crystal  case  method  electron effective mass m* [mₑ]
demicheleite-(Br) (BiSBr)  +2.4% uniaxial strain along [010]  r2SCAN+D3(BJ)  0.44
Ge2SSe  two-dimensional structure  AM05  0.27